Computed values

monoclinic HfO2 (P21/c), W on Hf's site, net spin 1 μB at charge +1 and 2 μB at charge 0 by hybrid DFT (HSE06) (remark: the host also self-traps holes; such energies were too low in their lab check) → vertical emission energy for radiative capture of a hole by the defect in charge state 0 2.51 eV, vertical photoionization energy for hole emission from charge state +1 4.48 eV